First-principles data

NbWS3Se (space group P1); rVV10; D(E) averaged from about 0.4 eV below to about 0.4 eV above EF 0.498 states/eV per atom
WMoSe3Te (space group P3m1), neutral Se vacancy (site 5 of 6), 36-atom cell, from the pure elements; SCAN (remark: doubtful: it includes the strain energy of another functional's geometry); energy of formation 3.4 eV
FeB-type YNi (space group Pnma), (010)-oriented surface, 4.1 Å film; DFT-PBE; E_surf 1.5 J m⁻²
wurtzite BeO (space group P63mc), Li_Be center, under +2.4% of biaxial strain in the (0001) plane, 12.5% Li; DFT-PBEsol; total magnetization of the cell 1 Bohr magnetons; highest spin moment of any atom 0.149 Bohr magnetons
Hf3TaSe7Te (space group P3m1), Nb substituting for Ta, 1 in 4; rVV10; substitutional energy -0.2 eV
ordered Sc0.5In0.5N (space group P4/mmm); DFT-PBEsol (remark: doubtful); directionally averaged hole effective mass (harmonic mean) 0.506 m₀
Bi2Sb4Se2Te7 (space group C2/m), ultrathin sheet, 1 layer; PBE+D3(BJ); electron affinity χ 4.4 eV
AlBAsSb (space group R3m), neutral V_As center, 28-atom cell; DFT-PBE; maximum displacement of a host atom from its unrelaxed position 0.472 Å
LaFeSi (space group P4/nmm); DFT-PBEsol; D(E) averaged from about 0.2 eV below to about 0.2 eV above EF 0.889 states/eV per atom
TiSnS4 (space group P2/m), ultrathin sheet, 1 layer; rev-vdW-DF2; E_vac − EF 6.4 eV
WGeSi (space group I4mm); DFT-PBE; bulk modulus B0 194 GPa
Li2Si (space group R-3m); DFT-r2SCAN (remark: doubtful: it includes the strain energy of another functional's geometry); formation enthalpy -0.2 eV per atom